Calculated properties

[one-shot HSE06 on r²SCAN+rVV10 orbitals and geometries] substrate-free TiO₂ film (tetragonal rutile, P42/mnm) with (110) orientation and 6 layers of cations, 1 Y (on Ti) + 1 H (interstitial) per 38 Å² 2×1 cell, clean faces, dopants in the first cation layer (remark: the same calculation in r2SCAN+rVV10 missed its lab check): ΔE_seg of Y from the middle of the slab (favorable if < 0) = -0.566 eV per Y
[PBEsol on r²SCAN+rVV10 geometries] t-HfO₂ (101) slab in vacuum (P42/nmc, 6 cation layers), indexed on a 3.6 × 3.6 × 5.2 Å cell, with 2 H2O taken up on each face, doped with 2 Y for Hf and 1 O vacancy per 45 Å² cell, dopants in the second cation layer at the face with the lower vacuum level before doping (remark: the same calculation in r2SCAN+rVV10 missed its lab check; the doped film is only metastable with the dopants in the middle): ΔE_seg of Y from the middle of the slab (favorable if < 0) = 0.035 eV per Y